[PBEsol + SOC] rock-salt thorium monoselenide: ħω_max = 25 meV
[PBEsol] niobium triselenide (NbSe3) (P21/m, No. 11): ħω_max = 39 meV